Computed values

compound & space group & system & method & remark & result \\
\hline
Sn$_{3}$S$_{5}$Se & P3m1 & -2.25% (0001) biaxial strain & PBE+D3(BJ) & - & computed VBM–CBM gap 0.55 eV \\
hexagonal WO3 & P6/mmm & - & PET-OMat-S (machine-learned potential) & doubtful & ΔE relative to P21/c 2.68 meV per atom \\